Computed values

compound	space group	functional	result
La(H2PO2)3	P-1	HSE06 hybrid DFT	calculated energy gap 7.00 eV
monoclinic Ca2FeTaO6	P21/m	r2SCAN+U	B/G 1.84; longitudinal wave velocity 7.16 km/s; shear-wave speed c_s 4.02 km/s; average sound velocity 4.48 km/s; Θ_D 586 K; minimum lattice thermal conductivity 1.6 W/m·K